Calculations on substitutional S on Si site 1 of plane 2, with 4 Si nearest neighbors, in sample 14 of an amorphous Ti0.50Si0.50 contact to Si with PET-MAD (a learned potential, unrelaxed) yield a ΔE_seg (bulk reference) of -1.20 eV.